Simulation summary

PBE run on AsB4NP2 (space group Amm2, #38) finished: energy of formation = -0.12 eV/atom
PET-MAD-S 1.6 (machine-learned potential) run on AlAs2In2N (space group I-4m2, #119) finished: energy of formation = -0.24 eV/atom
PET-OMAD-S (machine-learned potential) run on N2SbV6 (space group P312, #149) finished: energy of formation = -0.37 eV/atom
MACE-MPA-0 (machine-learned potential) run on HgSe2Te2Zn3 (space group Pm, #6) finished: energy of formation = -0.48 eV/atom
PBE+U run on AgO12V7 (space group C2/m, #12) finished: energy of formation = -2.22 eV/atom
LDA run on MgY4ScIr2 (space group R-3m) (remark: doubtful: it includes the strain energy of another functional's geometry) finished: energy of formation = -0.34 eV/atom
LDA run on H4Zr (space group C2/c, #15) finished: energy of formation = 0.65 eV/atom
PBEsol run on orthorhombic GePd finished: energy of formation = -0.51 eV/atom